Q: What does GGA-PBEsol give for In2AlPSb2 in Imm2, #44?
A: The density is 5.008 g/cm³, the mean distance to the nearest neighbour is 2.625 Å, the lattice constant a is 4.339 Å, the lattice constant b is 4.388 Å, the lattice constant c is 18.50 Å and the mean distance from the P site to its 4 nearest neighbours is 2.538 Å.